DFT results

* Ag₂HgGeSe₄ (space group I-42m): r2SCANh average volume per atom 26.5 Å³/atom